{"compound": "C15 HfW2", "space_group": "Fd-3m", "method": "RPBE", "remark": "+2.60 eV on another face", "adsorption energy of C less that of O by RPBE [eV]": 3.20}